| formula | space group | case | functional | remark | result |
|---|---|---|---|---|---|
| CaAgTeF | P4/nmm, No. 129 | - | HSE06 | - | theoretical band gap 2.2 eV |
| MgHg2Zn2S5 | C2221, No. 20 | - | LDA | - | hole mass (harmonic mean over directions) 0.326 m_e |
| NaCaHfNbO6 | F-43m, No. 216 | lattice parameters set to NaSrHfNbO6 values | r2SCAN | - | mean distance to the nearest neighbour 2.160 Å; mean distance from the Ca site to its 12 nearest neighbours 2.851 Å |
| B5AlN4P2 | R3, No. 146 | -0.5% (0001) biaxial strain | r2SCAN | - | volume 9 Å³ per atom |
| BaRh2Sn | P63/mmc, No. 194 | -3% (10-10) biaxial strain | r2SCAN | - | density of states within about 0.2 eV of the Fermi level 0.600 states/eV per atom; energy relative to the unstrained cell 17.09 meV/atom; mean in-plane stress, positive in tension -3.776 GPa |
| Hf3PtSe8 | P1 | -3% biaxial strain in the (001) plane | SevenNet-l3i5+D3(BJ) (machine-learned potential) | - | energy relative to the unstrained cell 11.92 meV/atom; mean in-plane stress, positive in tension -2.992 GPa |
| RbPbCl3 (rubidium lead trichloride) | R-3, No. 148 | - | r2SCAN | - | hole mass (harmonic mean over directions) 3.554 m_e |
| LiAgHgSiSe4 | Pc, No. 7 | - | PBEsol | - | theoretical smallest direct gap 0.772 eV |
| Fe2B3 | Cmcm | - | r2SCAN | - | energy of formation -0.1 eV per atom |
| VReFe4 | F-43m, No. 216 | - | r2SCAN | - | net moment 1.7 μB per atom |
| Cd2Zr3O8 | C2/m, No. 12 | +1.5% (010) biaxial strain | PBEsol | - | energy relative to the unstrained cell 3.884 meV/atom; mean in-plane stress, positive in tension 3.168 GPa |
| ZnMn2CrO6 | R3, No. 146 | - | r2SCAN | - | net moment 0.4 μB per atom |
| alpha-oxygen | C2/m, No. 12 | - | r2SCAN+D3(BJ) | - | volume 18 Å³ per atom |
| Ta6PdAu | P4/mmm, No. 123 | - | PET-OMAD-S (machine-learned potential) | - | bulk modulus 196 GPa |
| Pb2HgTe2Cl2 | C2/m | - | WC | doubtful | hole mass (harmonic mean over directions) 1.683 m_e |
| Sr2SiO4 (strontium orthosilicate) | I4/mmm, No. 139 | - | LDA | - | elastic Debye temperature 605.3 K |